DFT results

When ScZrTaO6 (space group P42nm) is calculated with HSE06+BSE, the lowest direct exciton binding energy is 0.457 eV and the n_BSE(589 nm) is 2.286.